First-principles data

Q: What does r²SCAN+rVV10 give for antipolar orthorhombic (Pbca) ZrO2 with Y on 6.25% of the cation sites and compensating vacancies on 1.56% of the O sites (clamped to the polar phase's (111) plane at +1% biaxial strain, in its own lowest orientation, one quasi-random Zr30Y2O63 cell) (remark: not checked against measurements)?
A: The energy relative to the polar Pca21 film is -6.8 meV per formula unit.

Q: What does r2SCAN meta-GGA give for orthorhombic HfO₂ (space group Pbca, antipolar) (0% biaxial strain relative to the polar phase's (101) plane, lowest-energy orientation for this phase) (remark: not checked against measurements)?
A: The energy relative to the polar Pca21 film is -15.0 meV per formula unit.

Q: What does HSE06 on r²SCAN+rVV10 geometries give for antipolar o-ZrO₂ (Pbca) with 3.12% Ca cation substitution compensated by 1.56% vacancies on the O sublattice (in-plane lattice fixed to the polar phase's (001) plane at 0% biaxial strain, most stable orientation of this phase, one Zr₃₁CaO₆₃ special quasirandom structure) (remark: not checked against measurements)?
A: The energy relative to the polar Pca21 film is -4.6 meV per formula unit.

Task: estimate the DFT-LDA result for antipolar o-HfO₂ (Pbca) with 6.25% Al cation substitution compensated by 1.56% vacancies on the O sublattice (in-plane lattice fixed to the polar phase's (111) plane at -2% biaxial strain, most stable orientation of this phase, one Hf₃₀Al₂O₆₃ special quasirandom structure) (remark: not checked against measurements; the polar phase is strongly distorted).
Answer: energy relative to the polar Pca21 film -1.9 meV per formula unit

Task: estimate the HSE06 on r²SCAN+rVV10 geometries result for antipolar o-HfO₂ (Pbca) with 3.12% Ba cation substitution compensated by 1.56% vacancies on the O sublattice (in-plane lattice fixed to the polar phase's (001) plane at 0% biaxial strain, most stable orientation of this phase, one Hf₃₁BaO₆₃ special quasirandom structure) (remark: not checked against measurements).
Answer: energy relative to the polar Pca21 film -16.7 meV per formula unit

Q: What does r2SCAN meta-GGA give for antipolar orthorhombic (Pbca) Hf0.5Zr0.5O2 with Sc on 6.25% of the cation sites and compensating vacancies on 1.56% of the O sites (clamped to the polar phase's (111) plane at -1% biaxial strain, in its own lowest orientation, one quasi-random Hf15Zr15Sc2O63 cell) (remark: not checked against measurements)?
A: The energy relative to the polar Pca21 film is -12.8 meV per formula unit.

Task: estimate the HSE06 on r²SCAN+rVV10 geometries result for Pca2₁ ZrO₂ with 3.12% Sr on cation sites, compensated by vacancies on 1.56% of O sites (in-plane lattice fixed to the polar phase's (001) plane at +3% biaxial strain, most stable orientation of this phase, one Zr₃₁SrO₆₃ special quasirandom structure) (remark: not checked against measurements).
Answer: energy relative to the polar Pca21 film -24.7 meV per formula unit

Q: What does DFT (PBEsol) give for polar orthorhombic (Pca21) Hf0.5Zr0.5O2 with Y on 6.25% of the cation sites and compensating vacancies on 1.56% of the O sites (clamped to the polar phase's (111) plane at 0% biaxial strain, in its own lowest orientation, one quasi-random Hf15Zr15Y2O63 cell) (remark: not checked against measurements)?
A: The energy relative to the polar Pca21 film is 0.0 meV per formula unit.